Neutral Ta_{Al} (next to 8 Al and 4 Ta) in Ta₂AgAl₅ intermetallic [No. 123] (32-atom supercell) was studied in GGA-PBE, where its density of states within about 0.4 eV of the Fermi energy equals 0.507 states/eV per atom.

Within GGA-PBEsol, a neutral Se vacancy in a sheet of GeSb2SeTe3 (28-atom cell) (remark: doubtful) is found to have a VBM depth below vacuum of 4.25 eV.